Computed values

VMnAl2 (space group P4/mmm), Re substituting for Mn, 1 in 8; DFT-LDA; average DOS within approximately ±0.4 eV of the Fermi level 0.779 states/eV per atom; spin polarization near E_F -1.10 %; total spin magnetic moment of the cell 16.77 μB; maximum local spin moment 2.254 μB
ZnNi12Sb3 (space group P4/mmm, no. 123), Ni-site Ag (Ag(Ni)) (site 3 of 5), with 8.33% silver; r2SCAN+rVV10; average DOS within approximately ±0.4 eV of the Fermi level 0.734 states/eV per atom
La10Ge3As3 (space group P31m, no. 157), neutral interstitial H (H(i)), supercell size: 48 atoms; HSE06 hybrid DFT; average DOS within approximately ±0.4 eV of the Fermi level 0.706 states/eV per atom
Cu2Ag (space group I4/mmm, no. 139); HISS; average DOS within approximately ±0.4 eV of the Fermi level 0.206 states/eV per atom
Al4AgAu3Sr2 (space group C222, no. 21), Al-site Zn (Zn(Al)) (site 3 of 3), 1 of 12 replaced; r2SCAN meta-GGA; average DOS within approximately ±0.4 eV of the Fermi level 0.455 states/eV per atom
Nb4Ba5LiO15 (space group R-3m, no. 166), neutral Nb vacancy (V(Nb)) (6-fold site), supercell size: 25 atoms; r2SCAN meta-GGA; average DOS within approximately ±0.4 eV of the Fermi level 0.948 states/eV per atom
Zn4PtMg5 (space group P4/mmm, no. 123); OFR2; average DOS within approximately ±0.4 eV of the Fermi level 0.297 states/eV per atom
ZnCu4Ni4 (space group I4/mmm, no. 139), Cu-site Au (Au(Cu)), 1 of 12 replaced; SOGGA; average DOS within approximately ±0.4 eV of the Fermi level 1.011 states/eV per atom
Pb3CuHf5 (space group P6_3/mcm, no. 193), Hf-site Ta (Ta(Hf)) (8-fold site), with 10% tantalum; HISS; average DOS within approximately ±0.4 eV of the Fermi level 0.550 states/eV per atom
Cr7Se8 (space group C2/m), S substituting for Se (site 1 of 3), 1 in 16; r2SCAN meta-GGA; average DOS within approximately ±0.4 eV of the Fermi level 0.479 states/eV per atom; spin polarization near E_F 5.63 %; total spin magnetic moment of the cell 7.345 μB; maximum local spin moment 3.473 μB
Hf2S (dihafnium sulfide) (space group P6_3/mmc, no. 194), Hf-site vanadium, 1 of 16 replaced; GGA-PBEsol; average DOS within approximately ±0.4 eV of the Fermi level 0.550 states/eV per atom; spin polarization near E_F 9.13 %; total spin magnetic moment of the cell 1.207 μB; maximum local spin moment 0.994 μB
δ-elemental chromium, Be on a lattice site (Be(Cr)) (12-fold site), 1 of 32 replaced; revTPSS; average DOS within approximately ±0.4 eV of the Fermi level 0.828 states/eV per atom
Ga8Sr3 (space group P-1, no. 2); v2-sregTM; average DOS within approximately ±0.4 eV of the Fermi level 0.386 states/eV per atom
Ta5Sb4 (space group I4/m); WC; average DOS within approximately ±0.4 eV of the Fermi level 0.403 states/eV per atom
Ir2Si (space group Pnma, no. 62); optB86b-vdW; average DOS within approximately ±0.4 eV of the Fermi level 0.493 states/eV per atom
Ni6RhFe (space group P4/mmm, no. 123), Fe-site Mn (Mn(Fe)), 1 of 4 replaced; vdW-DF2; average DOS within approximately ±0.4 eV of the Fermi level 1.379 states/eV per atom; spin polarization near E_F -35.45 %; total spin magnetic moment of the cell 28.43 μB; maximum local spin moment 3.161 μB
Zn2Co2Ir2TiZr (space group P-4m2, no. 115), Zr-site Ta (Ta(Zr)), 1 of 4 replaced; HISS; average DOS within approximately ±0.4 eV of the Fermi level 0.281 states/eV per atom
Al3Pt2 (space group P-3m1, no. 164), Pt-site Y (Y(Pt)), 1 of 12 replaced; rVV10; average DOS within approximately ±0.4 eV of the Fermi level 0.222 states/eV per atom
LaSrO (space group P-1, no. 2); vdW-DF2; average DOS within approximately ±0.4 eV of the Fermi level 1.018 states/eV per atom
ε-Al8Fe5, Al-site Tl (Tl(Al)) (12-fold site), 1 of 16 replaced; HSE12s; average DOS within approximately ±0.4 eV of the Fermi level 0.275 states/eV per atom; spin polarization near E_F -3.37 %; total spin magnetic moment of the cell 24.57 μB; maximum local spin moment 3.024 μB
LaNi8P2 (space group C2/m), neutral Ni vacancy (next to 9 Ni and 2 P), 33-atom cell; r2SCAN meta-GGA; average DOS within approximately ±0.4 eV of the Fermi level 0.755 states/eV per atom
Ir3Ta (space group R-3m, no. 166); HSEsol; average DOS within approximately ±0.4 eV of the Fermi level 0.284 states/eV per atom
CoFe3Nb2 (space group R-3m, no. 166), Fe-site Ni (Ni(Fe)), 1 of 12 replaced; vdW-DF2; average DOS within approximately ±0.4 eV of the Fermi level 1.298 states/eV per atom; spin polarization near E_F -1.41 %; maximum local spin moment 1.297 μB
Au6Zn8Ga (space group R-3); DFT-LDA; average DOS within approximately ±0.4 eV of the Fermi level 0.268 states/eV per atom